K₂I₃Br (C2/m) was studied in PBEsol, where its cell volume per atom equals 49.6 Å³/atom.
Within SevenNet-0 (machine-learned potential), Al₂CuNi (P4/mmm) (remark: doubtful: it relaxed to a cell whose proportions differ from the given one's by over 8%) is found to have a cell volume per atom of 12.8 Å³/atom.
Within SevenNet-0 (machine-learned potential), GaIn₅PAs₅ (Cm) is found to have a cell volume per atom of 28.0 Å³/atom.
In3GaAsPSb2 (Amm2) was studied in GAM, where its cell volume per atom equals 31.8 Å³/atom.